{"compound": "TaNb5N6", "space_group": "Cm", "method": "r2SCAN", "N(E) within ~0.4 eV of EF [states/eV per atom]": 0.187}
{"compound": "MoSSe", "space_group": "P-3m1", "system": "2D slab, 3L", "method": "r²SCAN+rVV10", "remark": "doubtful", "conduction band minimum below the vacuum level [eV]": 4.7}
{"compound": "titanium orthosilicate", "space_group": "I-4m2", "system": "neutral silicon antisite on the titanium site (SiTi), 24-atom supercell, -1.5% in-plane biaxial strain, (001)-oriented in the ordered crystal's frame, pure-element reservoirs", "method": "PET-OMat-S (machine-learned potential)", "formation energy E_f [eV]": 1.1}
{"compound": "Bi3FeNi2S8", "space_group": "R-3m", "method": "PET-OMat-S (machine-learned potential)", "bulk modulus [GPa]": 57}
{"compound": "rock-salt magnesium sulfide(001) surface", "system": "d_slab = 10.4 Å", "method": "PBEsol", "valence band maximum below the vacuum level [eV]": 5.6}
{"compound": "GaP", "space_group": "I-4m2", "system": "Zn substituting for Ga, under +1.5% of biaxial strain in the (001) plane, 12.5% Zn", "method": "PBEsol", "a [angstrom]": 3.901, "lattice parameter c [angstrom]": 5.336, "average distance from the dopant site to its 4 nearest neighbors [angstrom]": 2.340, "volume change per atom [%]": -0.479}
{"compound": "MnHgSSe(11-20) surface", "space_group": "P3m1", "system": "d_slab = 8.3 Å", "method": "PBEsol", "surface energy per unit area [J m-2]": 0.3}
{"compound": "Cd4Se2STe", "space_group": "Pm", "method": "Stillinger-Weber (force field)", "transverse wave speed cT in a polycrystalline solid [km s⁻¹]": 2.280, "elastic Debye temperature θD [K]": 247.4}
{"compound": "HfSnO4(001) surface", "space_group": "P21/c", "system": "d_slab = 10.8 Å", "method": "PBE", "conduction band minimum below the vacuum level [eV]": 4.5}
{"compound": "α-gallium fluoride", "system": "neutral fluorine vacancy (VF), 32-atom host supercell", "method": "PBEsol", "remark": "doubtful", "net spin magnetization integrated over the cell [Bohr magnetons]": 0.481, "maximum site-projected spin moment [Bohr magnetons]": 0.066}
{"compound": "B3N2P", "space_group": "Cm", "system": "neutral boron antisite on the phosphorus site (BP) (site 2 of 2), vs. pure elements, 36 atoms/cell", "method": "PBE", "formation energy E_f [eV]": -0.1}
{"compound": "Ta4SeS", "space_group": "P4mm", "method": "PBEsol", "average volume per atom [Å^3/atom]": 17}
{"compound": "AlB2N3(100) surface", "space_group": "I-4m2", "system": "d_slab = 6.8 Å", "method": "PW91", "conduction band minimum below the vacuum level [eV]": 4.0}
{"compound": "Ti2CrN3", "space_group": "Immm", "system": "(010) surface, 8.3 Å film", "method": "PBEsol", "mean nearest-neighbor separation [angstrom]": 2.022, "slab thickness d between the centres of the outermost atoms [angstrom]": 6.471, "separation of the closest pair of atoms [angstrom]": 1.957}
{"compound": "Pb4Te3Se", "space_group": "Pm-3m", "method": "GFN1-xTB (tight binding)", "remark": "doubtful: the cell and its end members may not have kept one structure", "mixing energy relative to PbTe and PbSe in the Fm-3m structure [meV per atom]": 26.61}
{"compound": "InGaAlAs3", "space_group": "P3m1", "system": "silicon replacing gallium (SiGa), site fraction 1/4", "method": "LDA", "remark": "doubtful", "net spin magnetization integrated over the cell [Bohr magnetons]": 0.210, "maximum site-projected spin moment [Bohr magnetons]": 0.023}
{"compound": "cubic perovskite RbMnF3", "space_group": "Pm-3m", "system": "Cu substituting for Mn, 1 in 8", "method": "LDA", "a [angstrom]": 4.117, "average distance from the dopant site to its 6 nearest neighbors [angstrom]": 2.109, "volume change per atom [%]": -1.519}
{"compound": "Fe3Co2Ni7", "space_group": "Pmm2", "system": "Pt substituting for Ni (site 4 of 7), 14.3% Pt", "method": "PBEsol", "N(E) within ~0.4 eV of EF [states/eV per atom]": 0.845, "spin polarization around the Fermi energy [%]": -46.30, "net spin magnetization integrated over the cell [Bohr magnetons]": 15.64, "maximum site-projected spin moment [Bohr magnetons]": 2.873}
{"compound": "CoCu2", "space_group": "I4/mmm", "system": "(001) surface, 16.8 Å film", "method": "PBE", "mean nearest-neighbor separation [angstrom]": 2.493, "slab thickness d between the centres of the outermost atoms [angstrom]": 14.88, "separation of the closest pair of atoms [angstrom]": 2.493}
{"compound": "BiLuO3", "space_group": "P3m1", "method": "PBE", "average volume per atom [Å^3/atom]": 14}
{"compound": "willemite-II silicon nitride", "system": "gallium replacing silicon (GaSi), site fraction 1/12", "method": "MACE-MPA-0 (machine-learned potential)", "substitutional energy [eV]": 2.5}
{"compound": "Hf2TiSiO8", "space_group": "Imm2", "method": "HSE06", "calculated bandgap [eV]": 3.9}
{"compound": "BiSbAs2O10", "space_group": "P-1", "method": "PBEsol", "E_f [eV/atom]": -0.9}
{"compound": "Ag2CeAs2(11-20) surface", "space_group": "P-3m1", "system": "d_slab = 6.5 Å", "method": "PBE", "surface energy per unit area [J m-2]": 0.8}